At the r2SCAN+DMFT at 600 K with a fixed double counting, paramagnetic level, Hf4Mn5NiSi2 (Amm2) (double counting: fixed, bands: r2scan, kelvin: 600) shows a DMFT gap in the paramagnetic phase of 0.0 eV, a largest screened local moment along one axis from paramagnetic DMFT of 0.93 μ_B and a maximum instantaneous local moment along a single axis (DMFT) of 2.20 μ_B. At the r²SCAN level, Au₂Al₃Si₅ (P2₁/m, no. 11) shows a volume per atom of 19.3 Å3/atom.